Compound, Symmetry, System, Functional, Remark, Result
monoclinic HfO2, P21/c, "native O interstitial neighboring a native O interstitial (O_i–O_i), +1 charge state, S = 1/2, symmetry close to C1", HSE06 hybrid DFT, -, net spin on all the Hf atoms -0.02 electrons; net spin on all the O atoms 1.02 electrons
rebonded SB steps on clean Si(001)-(2×1), -, "reaction SiH3CH3(g) → SiH2CH3* + H* (dissociative adsorption) at the two atoms of the upper terrace's last dimer (bare Si and bare Si), in-plane supercell area 4.73 nm²", RPBE//r2SCAN+rVV10, "not checked against measurements; a structure isn't fully relaxed; the steps were kept buckled, though a level form with spins is lower in some methods", adsorption energy before reaction (negative if bound) 0.04 eV
amorphous Si3N4 with 4.3 NH2 and 4.3 NH per nm², -, "reaction BuNH2 → C4H11N* (in which the surface's N-Si bond parts; BuNH2 = butylamine), 1.16 nm² cell, gas at 10 Pa", transition-state theory on HSE06-D3(BJ)//r2SCAN+rVV10, "r2SCAN+rVV10 missed its lab check on sticking probabilities; its edge-sharing tetrahedra may be unusually reactive; one patch of a glass that a learned potential made; other bonds change too; the product can fall back, so it assumes a further step that takes 1 s; the slab has a lower form", "log10 of the net rate per site in s⁻¹, ignoring competing reactions (150 °C) -3.5; log10 of the net rate per site in s⁻¹, ignoring competing reactions (250 °C) -3.1; log10 of the net rate per site in s⁻¹, ignoring competing reactions (350 °C) -4.0; log10 of the net rate per site in s⁻¹, ignoring competing reactions (450 °C) -5.4"
clean Ru(0001) surface, -, "Hf(NO3)4 adsorbed on a full inhibitor layer of aniline (bound by aniline → C6H6N* + ½ H2; 1.9 per nm²), 1.57 nm² supercell, gas pressure 10 Pa", transition-state theory on r2SCAN+rVV10, not checked against measurements; with estimated vibrations, "log10 of the equilibrium fractional coverage by the intact molecule, ignoring reactions (250 °C) 0.0"
reaction Rh(C2H4)2(Cp)* → Rh(cyclo[CCHCHCHCH])(C2H4)2* + H* on Rh(111) precovered with 1.3 (Cp) per nm², -, slab cell with a surface area of 1.57 nm², RPBE//rev-vdW-DF2, -, "energy of the transition state less that on the clean surface, both relative to the gas 0.31 eV"
"adsorbed SiCl4 on CH3-terminated amorphous SiO2, with 4.1 CH3 per nm² bonded to surface Si", -, "coverage 0.69 per nm², reacted: split into SiCl3 (on O) and Cl (on Si), 1 Si-Cl bond opened", r2SCAN+rVV10, "not checked against measurements; one small patch, and a learned potential made the glass; other products may be lower", reactive adsorption energy from the gas (negative if exothermic) -1.76 eV
the gas-phase dissociation HfCl(NMe2)3⁻ → HfCl(NMe2)2 + NMe2⁻, -, -, ωB97M-V//ωB97X-D3(BJ), not checked against measurements; the ion is at best metastable; a dipole-bound anion wouldn't show in this basis, dissociation energy at 0 K 3.33 eV
Mo(CH2CHCH2)2(ads) → Mo(CH2CHCH2)(CH2CHCH)(ads) + H(ads) on the Mo(110) surface, -, -, optB88-vdW//rev-vdW-DF2, this method puts whole depositions too far uphill, reaction energy (each species adsorbed separately) -0.09 eV